Computed values

(10-10) 180° domain wall in R3c LiNbO$_3$, the X wall | LDA on r²SCAN+rVV10 geometries (remark: not checked against measurements; the cell's two walls differ) | domain wall energy per unit area: 136.5 mJ/m² | activation energy per unit area for moving the entire domain wall one step: 20.0 mJ/m²
single gas-phase pair of neutral N and Mn atoms, classical trajectories on the repulsive branch of the lowest potential curve found, at the stated c.m. energy | scalar-relativistic ωB97M-V (remark: not checked against measurements) | momentum-transport cross section for collisions at 100 eV: 1.86 Å² | momentum-transport cross section for collisions at 300 eV: 1.12 Å² | momentum-transport cross section for collisions at 1000 eV: 0.539 Å² | momentum-transport cross section for collisions at 3000 eV: 0.223 Å²
non-crystalline Ga-Zn oxide of metal composition Ga:Zn = 1:5, Zn atom (bonded to 4 O; 2.11 Å from the defect) at an O vacancy (charge +2; the missing O was bonded to 4 Zn; nearest metals Zn at 2.1 Å, Zn at 2.3 Å, Zn at 2.3 Å, Zn at 2.4 Å and Zn at 2.9 Å) | LAK on r²SCAN geometries (remark: such values missed their lab check; a learned potential made the glass) | QCC C_Q for Zn-67: 42.3 MHz
nickel monosilicide in Pnma, No. 62, germanium atoms randomly occupying silicon lattice sites, 6% of Si sites, equivalent to 3.1 per 100 total lattice sites | GGA-PBEsol | theoretical density: 6.25 g/cm^3 | (V − V$_{perfect}$)/V$_{perfect}$ at equal number of lattice sites (uncertainty ≥ 0.5 pp): 0.6 %
Mo(110) slab with a p(2×1) array of O adatoms in threefold-coordinated hollows (½ monolayer), O atom (bonded to C and Hf; one of 2 alike) of intact adsorbed Hf(OMe)4, θ = 0.89 nm⁻² | r²SCAN on r²SCAN+rVV10 geometries (remark: the hole is probably overscreened in this small cell) | final-state Bader charge of O, including the core-hole charge: -0.70 e | Bader electron gain ΔN of the adsorbate in response to core ionization (overestimates the transferred charge): 0.36
Ga$_2$O$_3$ in the amorphous phase, O atom (bonded to 3 Ga; 2.40 Å from the defect) at interstitial H (charge -1; as a hydroxyl; nearest metals Ga at 2.4 Å, Ga at 2.4 Å, Ga at 2.5 Å, Ga at 2.8 Å and Ga at 3.2 Å) | HSE06 on r²SCAN geometries (remark: such values missed their lab check; a learned potential made the glass; metals trap two of the electrons, and in HSE06 such forms are almost never as stable as charge +1; includes a lasting rearrangement of the glass) | electric quadrupole coupling constant C_Q of the O-17 nucleus: 5.00 MHz
AlNTi$_2$ in P6$_3$/mmc, No. 194 | r²SCAN | formation energy per atom: -1.29 eV/atom
V_O defect in the interface region of GeO$_2$ on Ge(001), 0.6 Å into the amorphous GeO2 from interface 1, total charge 0, reaction: Ge-Ge + H2 → Ge-H + H-Ge | r²SCAN (remark: one path at one site in one model; the bonds that change differ from those named; may include a change elsewhere in the stack; not checked against measurements) | energy barrier from the initial state to the transition state: 1.03 eV | reverse reaction barrier: 1.76 eV | ΔE = E$_{final}$ − E$_{initial}$: -0.73 eV
YMgCu4 in F-43m, r2SCAN structure | r²SCAN + Boltzmann transport with a constant mean free path (remark: not checked against measurements) | transverse ordinary magnetoresistance Δρ/ρ$_0$ (three-axis mean, B × mean free path = 100 T·nm): 0.93 % | transverse ordinary magnetoresistance Δρ/ρ$_0$ (three-axis mean, B × mean free path = 1000 T·nm): 29 % | orbital contribution to the longitudinal magnetoresistance at Bλ = 100 T nm, averaged over x, y and z: 0.39 % | orbital contribution to the longitudinal magnetoresistance at Bλ = 1000 T nm, averaged over x, y and z: 9.1 %
TiN(111)/orthorhombic Hf$_{0.5}$Zr$_{0.5}$O$_2$/TiN(111) stack with 5.6 additional O atoms per nm², O atom (bonded to 3 Ti at 2.05 to 2.36 Å and 1 Hf at 2.08 Å; 2.1 Å from the defect's centre; 1.3 Å outside the electrode's outer plane that the polarization points towards) at interstitial H (2.5 Å into the orthorhombic Hf0.5Zr0.5O2 from the electrode's outer plane that the polarization points towards) in a stack | r²SCAN (remark: one small model of the interface; the oxide has a head-to-head domain wall) | ground-state Bader charge of O: -1.39 e
Si dangling bond with three Si back-bonds in the near-interface region of Si(001) covered by HfO$_2$, 0.7 Å into the Si from interface 2, the lower (001) face of Si against HfO2, total charge +1, reaction: Si-H + H on an anion → bare Si + H2 | r²SCAN + transition-state theory with a kT/h prefactor (remark: one path at one site in one model; may include a change elsewhere in the stack; the same calculation in HSE06 missed its lab check) | log₁₀ of the forward reaction rate (s⁻¹) including zero-point energy at 125 °C: -8.0 | log₁₀ of the forward reaction rate (s⁻¹) including zero-point energy at 400 °C: 0.8
gaseous WCp(CO)(NO), name: carbonyl(cyclopentadienyl)(nitrosyl)tungsten | B2GP-PLYP-D3(BJ)//ωB97X-D3(BJ) (remark: not checked against measurements; spin-contaminated) | first VDE of the corresponding monoanion: 2.24 eV